trigonal In3Al5N7P [P3m1] by r²SCAN -> DOS within ~0.4 eV of EF 0.128 states/eV per atom
tetragonal Au2Ag(001) surface [I4/mmm], 18.4 Å slab by optB86b-vdW -> DOS within ~0.2 eV of EF 0.290 states/eV per atom